Calculated properties

molybdenum phosphide (Mo₃P) (space group C2), S_P center, 1 in 8 | BEEF-vdW (remark: doubtful: it includes the strain energy of another functional's geometry) | energy of substitution: 1.1 eV
SrMgIn₃ intermetallic (space group I4̄m2), Ag_In center (5-fold site), 1 in 15 | hybrid DFT (HSE06) | energy of substitution: 0.0 eV
HfPt₅Pb₂ intermetallic (space group I4/mmm) | DFT (PBEsol) | electronic DOS in a window of about ±0.4 eV centered on the Fermi energy: 0.470 states/eV per atom | GH: 36.91 GPa | modulus of elasticity (Hill average): 103.3 GPa | ω_max(Γ) of the simulation cell: 193.9 cm⁻¹ | Poisson's ratio (Voigt–Reuss–Hill average): 0.400 | longitudinal wave speed cL in a polycrystal: 3.496 km s⁻¹
CaLaAgSe3 (space group P21/m), neutral Se vacancy (next to 1 Ag), 24-atom cell | SCAN+rVV10 | calculated max. energy gap near EF: 1.002 eV | calculated energy separation between the highest filled and lowest empty states: 1.002 eV